Simulation summary

Formula & Symmetry & System & Method & Remark & Result \\
\hline
CaCdSi & P6₃/mmc & - & HSE06 & - & average volume per atom 24 A^3/atom \\
TaNb5Fe2 & I4/mmm & - & PBEsol & without LO-TO splitting & ω_max(Γ) 244 1/cm \\
AuAlSnS₄ & I4̄ & constrained to the AgAlSnS₄ lattice & HSE06 & - & average nearest-neighbor distance 2.327 Å; mean distance d_avg of the 4 nearest atoms from the Au site 2.544 Å \\
CaInSe2 & P4/mmm & - & r2SCAN & without LO-TO splitting & ω_max(Γ) 198 1/cm \\
KLiS & P-6m2 & - & PET-MAD-S 1.6+D3(BJ) (machine-learned potential) & - & lowest optical phonon frequency at Γ (imaginary shown as negative) 142.2 1/cm; orientation-averaged phonon thermal conductivity at room temperature 4.297 W/(m·K); κ_lat ⊥ c at room temperature 4.778 W/(m·K); κL along the c axis at room temperature 3.334 W/(m·K); lattice thermal conductivity (κxx + κyy + κzz)/3 at room temperature with one isotope per element 4.402 W/(m·K) \\
ScPtAs & F4̄3m & - & LDA & without LO-TO splitting & ω_max(Γ) 250 1/cm \\
Ga₃Al₃P₂Sb₄ & P3m1 & -1.5% uniaxial deformation along [112̄0] & HSE06 & - & average volume per atom 26 A^3/atom \\
NaAgGe₂H₆ & Pm & - & PBEsol & - & orientationally averaged effective hole mass (harmonic average) 0.688 m₀; G_Hill 6.30 GPa; Hill-averaged Young's modulus 16.05 GPa; Poisson's ratio (Voigt–Reuss–Hill average) 0.273; vL (polycrystal) 2.438 km/s \\